Compound  Space group  System  Method  Result
wolframite-type InVO4  P2/c  Ge substituting for In, 1 in 4  PBEsol+DMFT  maximum PM-phase persistent d-shell moment 1.021 Bohr magnetons; max. instantaneous d moment 1.595 Bohr magnetons
Cr5BSi3  P63/mcm  Ge(Si), 1-in-12 replacement  PBEsol+DMFT  maximum PM-phase persistent d-shell moment 0.486 Bohr magnetons; max. instantaneous d moment 1.935 Bohr magnetons
RuCoCu2  P4/mmm  Pt(Co), 1-in-9 replacement  PBEsol+DMFT  maximum PM-phase persistent d-shell moment 1.327 Bohr magnetons; max. instantaneous d moment 1.747 Bohr magnetons
CaMnF6  C2/m  (010) face, 8.6 Å thick  PBEsol+DMFT  maximum PM-phase persistent d-shell moment 2.942 Bohr magnetons; max. instantaneous d moment 3.101 Bohr magnetons
Co3NiAl3  R3m  Ru(Co) (site 1 of 3), x_Ru = 8.33%  PBEsol+DMFT  maximum PM-phase persistent d-shell moment 0.752 Bohr magnetons; max. instantaneous d moment 1.564 Bohr magnetons
MoCo2Pt  I-4m2  -  PBEsol+DMFT  maximum PM-phase persistent d-shell moment 0.620 Bohr magnetons; max. instantaneous d moment 1.790 Bohr magnetons; quasiparticle mass enhancement 1.758
Co4InSe8  F-43m  -  PBEsol+DMFT  maximum PM-phase persistent d-shell moment 0.117 Bohr magnetons; max. instantaneous d moment 1.336 Bohr magnetons
tetragonal SrTiO3  -  Pd(Ti), 1-in-8 replacement  PBEsol+DMFT  maximum PM-phase persistent d-shell moment 0.000 Bohr magnetons; max. instantaneous d moment 1.103 Bohr magnetons
CoWP2  P63/mmc  -  PBEsol+DMFT  maximum PM-phase persistent d-shell moment 0.082 Bohr magnetons; max. instantaneous d moment 1.313 Bohr magnetons; quasiparticle mass enhancement 1.150
ordered Hf0.5Zr0.25Ti0.25O2  P-42m  -  PBEsol+DMFT  maximum PM-phase persistent d-shell moment 0.000 Bohr magnetons; max. instantaneous d moment 1.179 Bohr magnetons
V3Al  Pm-3n  Hg substituting for Al, 1 in 8  PBEsol+DMFT  maximum PM-phase persistent d-shell moment 0.467 Bohr magnetons; max. instantaneous d moment 1.966 Bohr magnetons
Zr3Ti2Ag  P4/mmm  (110) face, 8.7 Å thick  PBEsol+DMFT  maximum PM-phase persistent d-shell moment 0.297 Bohr magnetons; max. instantaneous d moment 1.694 Bohr magnetons; quasiparticle mass enhancement 1.104